Simulation summary

r2SCAN with HSE06 band edges predicts that C on N's site in Cs2Pd(N3)4 (space group P21/c) (site 4e at 0.29 0.63 0.39) (remark: further charges may be stable) has a ZPL energy for hole capture by the -1 charge state of 1.70 eV, an E_rel (h⁺ capture at q = -1) of 0.64 eV, an average phonon energy for hole capture in charge state -1 of 50 meV, a classical hole capture barrier (q = -1) of 0.43 eV, a luminescence peak if a centre of charge -1 captures a hole radiatively of 1.05 eV and an emission linewidth at 300 K for hole capture by the -1 charge state of 0.49 eV.

RPA+ on r2SCAN's orbitals gives migration of the silicon interstitial in zinc-blende indium phosphide (q=+2) a migration energy for three-dimensional diffusion of 1.14 eV.